DFT results

When a zinc–copper defect pair (Zn_Si–Cuᵢ) in diamond cubic Si (charge +1, spin 1, about C3v symmetry, nucleus: Si with 4 Si at 2.36 to 2.37 Å, 3.79 Å from the atom with the most spin, mean of 6 alike) is calculated with r2SCAN on HSE06 geometries (remark: the ground state is unsure; probably depends on the cell's size; the isotropic part lacks core polarization), the isotropic ²⁹Si hyperfine coupling a is -5.97 MHz and the axial ²⁹Si hyperfine coupling b (A∥ = a + 2b) is -2.03 MHz.

We ran optB88-vdW//rev-vdW-DF2 on the reaction C2H2* → 2 CH* on Ni/Si-terminated NiSi(111) (remark: not checked against measurements) and found that its reaction energy (each species adsorbed separately) is 0.20 eV.

When the reaction GeF₃Cl(g) + e⁻ → GeF₂Cl⁺(g) + F⁻(g) + e⁻ is calculated with r2SCAN-D4//ωB97X-D3(BJ) (remark: not checked against measurements), the thermochemical threshold energy at 0 K is 11.35 eV.

We ran DFT-r2SCAN on an O atom (neighbours Ga at 1.95 Å (which has 5 O), In at 2.17 Å (6 O), In at 2.19 Å (5 O), In at 2.20 Å (4 O); 3.11 Å from the defect) at an O vacancy holding one H (charge 0; as H on metal; the missing O was bonded to 1 In, 1 Ga and 1 Zn; nearest metals Zn at 2.1 Å, Ga at 2.2 Å, In at 2.3 Å, Zn at 2.8 Å and In at 3.0 Å) in a-InGaZnO₄ at a low density of 5.24 g/cm³ (remark: not checked against measurements; a learned potential made the glass; this form is never the stable one in HSE06) and found that its isotropic ¹⁷O hyperfine coupling is -72.8 MHz, its principal ¹⁷O hyperfine value (smallest in size) is -62.8 MHz, its principal ¹⁷O hyperfine value (middle in size) is -63.2 MHz and its principal ¹⁷O hyperfine value (largest in size) is -92.5 MHz.

We ran HISS on Be on In's site in bixbyite In2O3 in Ia-3 (on the In site with 6 O neighbours at a mean 2.19 Å, net spin 2 μB at charge +1 and 1 μB at charge 0) (remark: the same atoms are lower as another defect; the host also self-traps holes; from an extrapolated curve; such barriers missed their lab check, and real ones can be far lower) and found that its classical capture barrier from the configuration-coordinate curves (hole capture at charge 0) is 0.01 eV.

We ran r2SCAN+rVV10 on α-quartz SiO₂(0001) (9.7 geminal silanols per nm²) with adsorbed InCl₃ (adsorbed as the whole molecule, 0.70 per square nanometre) and found that its deformation energy of the surface is 0.47 eV, its deformation energy of the adsorbate is 0.17 eV, its interaction energy of the deformed adsorbate and surface is -1.94 eV, its nonlocal dispersion term of the adsorption energy is -0.33 eV, its zero-point energy change on adsorption is 0.02 eV and its highest harmonic wavenumber of the adsorbate is 379 cm-1.

When NdGaO₃ in the hexagonal 4H structure (space group P31c, zero stress) is calculated with r2SCAN+rVV10 (remark: not checked against measurements; the 4H hexagonal cell's phonons weren't tested), the shortest lattice constant is 5.493 Å, the middle lattice constant is 5.493 Å, the longest lattice constant is 9.167 Å, the volume per formula unit is 59.89 Å³ and the largest displacement from an ideal site is 0.47 Å.

We ran ωB97M-V//ωB97X-D3(BJ) on the gas-phase dissociation GeMe3(NCO)⁻ → GeMe2(NCO)⁻ + CH3 (remark: not checked against measurements; the ion is at best metastable; a dipole-bound anion wouldn't show in this basis) and found that its dissociation energy at 0 K is 0.57 eV.

When the surface reaction CH₂CHC* + O* ⟶ CHCHC* + OH* on the Ir(111) slab is calculated with r2SCAN+rVV10//rev-vdW-DF2 (remark: not checked against measurements), the reaction energy (each species adsorbed separately) is 0.29 eV.

When a substrate-free HfO₂ film with a thickness of 2 cation layers, cut parallel to the (111) plane of the polar Pca21 crystal (c as polar axis, F⁻ bound to the positive polar surface and F on O sites of the negative one, areal density 1 per 45 Å² each) is calculated with r2SCAN+rVV10 (remark: not checked against measurements), the mean bond length in cation layer 1 (counted from the polarization's positive face) is 2.105 Å and the mean bond length in cation layer 2 (counted from the polarization's positive face) is 2.102 Å.

We ran DFT-HSE06 on nitrogen substituting for oxygen in amorphous Ga₂O₃ (averaged over sites) (remark: a learned potential made the glass; not checked against measurements, and a related check on crystals missed) and found that its transition level above valence band (+1/-1) is 1.98 eV.

When a surface Ni atom (bonded to 6 Al and 4 Ni, and to Cl of the adsorbate; 0.1 Å below the adsorbate-free surface's top heavy atom) beside reacted SiH3Cl (split into SiH3 (on Ni) and Cl (on Al and Ni)) on bare NiAl (110) substrate (surface coverage 1.08 nm⁻²) is calculated with r2SCAN+rVV10 (remark: other products may be lower), the shortest bond length Ni-Al is 2.41 Å, the longest bond length Ni-Al is 2.57 Å, the shortest bond length Ni-Ni is 2.77 Å, the longest bond length Ni-Ni is 2.99 Å and the bond length Ni-Cl (to the adsorbate) is 2.39 Å.

We ran r2SCAN+rVV10 on the reaction Si-CH3 + H2 → Si-H + CH4 of one molecule with one Si-CH3 bond in hydrogenated amorphous SiCN with 39 atomic percent hydrogen (simulated as Si₃₆N₂₂C₂₈H₅₄) (at the bond giving the lowest saddle point located) (remark: barely checked against measurements; the glass is a bond-switching model; probably about 0.2 eV too low, to judge by coupled cluster on molecules) and found that its activation barrier (from the molecule's lowest state beside the bond) is 2.65 eV.

We ran DFT-r2SCAN on an aluminum–oxygen divacancy (Vac_Al–Vac_O) in rhombohedral AlLaO₃ in R-3c (ground-state configuration in each charge state) (remark: rough, as the host's stress is far from linear; not checked against measurements) and found that its relaxation volume (charge -1, Fermi level at the valence band top) is 3.5 Å³, its relaxation volume (charge -1, Fermi level at the conduction band bottom) is 4.5 Å³, its slope of the formation energy with tensile biaxial strain in the (001) plane (charge -1, Fermi level at the valence band top) is -56 meV/%, its slope of the formation energy with tensile strain under uniaxial stress along [100] (charge -1, Fermi level at the valence band top, minimum over orientations) is -39 meV/% and its slope of the formation energy with tensile strain under uniaxial stress along [100] (charge -1, Fermi level at the valence band top, maximum over orientations) is 7 meV/%.

When a fluorine–vacancy defect pair (F_C–Vac_Si) in 4H-SiC in P6₃mc (C on h and Si on k, m = 0 μB at charge -1, m = 1 μB at charge -2, q = -2 in a metastable configuration) is calculated with DFT-HSE06, the mass-weighted displacement ΔQ between the charge states (-1/-2) is 1.70 amu^½ Å and the largest displacement of an atom between the charge states (-1/-2) is 0.34 Å.

We ran transition-state theory on rev-vdW-DF2//r2SCAN+rVV10 on the reaction N-H* + SiH4 → N-SiH3* + H2 on amorphous Si3N4 with 4.3 NH2 and 4.3 NH per nm² (1.16 nm² cell, gas at 10 Pa) (remark: not checked against measurements; its edge-sharing tetrahedra may be unusually reactive; one patch of a glass that a learned potential made; the slab has a lower form) and found that its log10 of the rate constant of desorption of the gaseous product in s⁻¹ (250 °C) is 12.6.

When an O atom (bonded to 1 In, 2 Ga and 1 Zn; 3.92 Å from the defect) at an O vacancy holding one H (charge -1; as H on metal; the missing O was bonded to 2 In and 2 Zn; nearest metals In at 1.7 Å, Zn at 1.9 Å, Zn at 2.0 Å, Zn at 2.6 Å and Zn at 3.3 Å) in amorphous In-Ga-Zn-O (In:Ga:Zn = 1:1:2) is calculated with HSE06 on r2SCAN geometries (remark: such values missed their lab check; a learned potential made the glass; it may ionize in a larger cell; metals trap two of the electrons, and in HSE06 such forms are almost never as stable as charge +1; includes a lasting rearrangement of the glass), the quadrupole coupling C_Q of ¹⁷O is 2.99 MHz.

When Nb2/Cu(111) (best structure from the search, no reaction with the substrate) is calculated with RPBE (remark: the same calculation in r2SCAN+rVV10 missed its lab check), the binding energy per atom against isolated adatoms (positive if bound) is 1.33 eV, the energy to detach one atom as an isolated adatom is 2.66 eV, the energy per atom relative to the bulk metal is 2.10 eV and the binding energy per atom against free atoms (positive if bound) is 4.29 eV.

When the gas-phase protolysis RhCl(PF3)2 + HCOOH → Rh(HCOO)(PF3)2 + HCl is calculated with PW6B95-D3(BJ)//ωB97X-D3(BJ) (remark: the same calculation in ωB97M-V missed its lab check on activation energies; the saddle lies below the separated products), the activation enthalpy at 298 K (from separated reactants, singlet path) is -29.7 kJ/mol.

When a C atom (in C6H5CoO; bonded to H, 2 C and Co; one of 5 alike) of the adsorbed product of the step CoCp(CO)2 → Co(C5H5)(CO)* + CO* on bare Rh(111) (coverage 1.01 per nm²) is calculated with PBEsol ΔSCF on r2SCAN+rVV10 geometries (remark: not checked against measurements; the product may have lower forms; a charge-transfer final state, so the main line may lie higher), the core-level C 1s binding-energy shift (relative to C bonded to H, 2 C and Co in gaseous CoCp(CO)2, after adding the adsorbate-free surface's work function) is -1.28 eV.

We ran optB88-vdW//rev-vdW-DF2 on the reaction cyclo[C(CH2)CCCHCH]* → CH2C(C)CHCHC* on Sc/Si-terminated ScSi(010) (axes c < a < b) (remark: not checked against measurements) and found that its reaction energy (each species adsorbed separately) is 0.46 eV.

We ran DFT-r2SCAN on Ru substituting for Al at the (110) antiphase boundary in AlIr in Pm-3m (1/2[1-11] translation, with the structure then moved off ideal parallel to the fault plane) and found that its Bader charge of Ru (on the site nearest the fault plane) is -0.01 e, its distance from Ru to its nearest atom (on the site nearest the fault plane) is 2.539 Å, its Bader charge of Ru (far from the fault) is 0.02 e, its distance from Ru to its nearest atom (far from the fault) is 2.639 Å and its relaxation volume (far from the fault) is 2.8 Å³.

When the reaction of adsorbed H₂ with adsorbed F to give adsorbed HF and adsorbed H on Mo(110) pre-covered with 7.1 F atoms per nm² (in-plane cell area 1.12 nm²) is calculated with harmonic transition-state theory on r2SCAN+rVV10//rev-vdW-DF2 (remark: the same calculation in rev-vdW-DF2 missed its lab check on clean surfaces' barriers; the layer rearranges into a higher form than its reference, and a lower one may exist), the log10 of the forward rate constant in s⁻¹ (200 °C, per site at unit coverages) is 3.9, the log10 of the forward rate constant in s⁻¹ (300 °C, per site at unit coverages) is 5.4 and the log10 of the forward rate constant in s⁻¹ (400 °C, per site at unit coverages) is 6.4.

We ran r2SCAN+rVV10 on HBr adsorbed on hydroxylated anatase TiO2(001), with 4.7 terminal OH per nm² (coverage 0.78 per nm², reacted: split into Br (unbound) and H (on O), 1 Br-H bond opened) (remark: not checked against measurements; the real surface's reconstruction is left out; other products may be lower) and found that its reactive adsorption energy from the gas (negative if exothermic) is -0.62 eV.

We ran LAK on r2SCAN geometries on GaAs (F-43m) with Se on 1.56% of the As sites (3.4×10²⁰ cm⁻³) (periodic array of neutral dopants, at the undoped r2SCAN lattice, no spin-orbit coupling) (remark: not checked against measurements) and found that its shift on doping of the lowest level into which the conduction band edge splits is -0.081 eV, its spectral weight of the lowest level into which the conduction band edge splits is 88 %, its shift on doping of the second-lowest level into which the conduction band edge splits is 0.158 eV and its spectral weight of the second-lowest level into which the conduction band edge splits is 10 %.

When an O atom (bonded to H and C, and to W of the surface) of intact adsorbed EtCOOH on bare (110)-oriented tungsten surface (surface coverage 0.88 nm⁻²) is calculated with RPBE ΔSCF on r2SCAN+rVV10 geometries (remark: its lab check passed, but had no case like this), the core-level O 1s binding energy (from the Fermi level, calibrated to one measured line) is 533.29 eV.

We ran HSE06 on r2SCAN geometries on an O atom (bonded to 3 Ga; 3.99 Å from the defect) at an O vacancy (charge 0; the missing O was bonded to 3 Ga; nearest metals Ga at 1.5 Å, Ga at 1.6 Å, Ga at 2.2 Å, Ga at 3.5 Å and Ga at 3.9 Å) in amorphous oxide of In and Ga in the atomic ratio 1:5 (remark: such values missed their lab check; a learned potential made the glass) and found that its quadrupole coupling C_Q of ¹⁷O is 5.23 MHz.

We ran ωB97M-V//ωB97X-D3(BJ) on OH⁻ formation from La(OH)₃ by gas-phase DEA with loss of neutral La(OH)₂ (remark: not checked against measurements) and found that its thermochemical threshold energy at 0 K is 3.56 eV.

When the InHI⁺ + H dissociation pathway of isolated InH₂I⁺ is calculated with ωB97M-V//ωB97X-D3(BJ) (remark: not checked against measurements), the dissociation energy at 0 K is 1.04 eV.

We ran DFT-r2SCAN on an O atom (bonded to 2 In, 1 Ga and 1 Zn at 1.87 to 2.48 Å) in amorphous In-Ga-Zn-O (In:Ga:Zn = 1:2:1) (defect-free quenched configuration #4) (remark: such values missed their lab check; a learned potential made the glass; the sign means little, as η is near 1) and found that its quadrupole coupling C_Q of ¹⁷O is 2.76 MHz and its field-gradient asymmetry η is 0.93.

We ran ωB97M-V/SMD//B3LYP-D4 on the reaction of Si(NH₂)₃-NHSi(OH)₃ (SiN cluster model) with liquid water to break the Si-N bond (3 additional explicit water molecules, pure water, associative mechanism) (remark: this method missed its lab check) and found that its electronic energy of the third intermediate relative to the separated reactants (adduct) is -61.6 kJ/mol, its electronic energy of the fourth transition state relative to the separated reactants (H transfer) is -48.6 kJ/mol, its electronic energy of the fourth intermediate relative to the separated reactants (adduct) is -59.3 kJ/mol, its electronic energy of the fifth transition state relative to the separated reactants (Si-N breaks) is -40.3 kJ/mol and its electronic energy of the product complex relative to the separated reactants is -134.4 kJ/mol.

When Ti(CH3CH(CH3)O)3 adsorbed on Si/Ti-terminated Ti5Si3(0001) is calculated with r2SCAN+rVV10//rev-vdW-DF2 (remark: the same calculation in rev-vdW-DF2 missed its lab check; run without spin, with rev-vdW-DF2's change with spin added; the program warned about an electronic state), the formation energy (against Ti(s), CH4(g), H2O(g) and H2(g)) is -0.08 eV.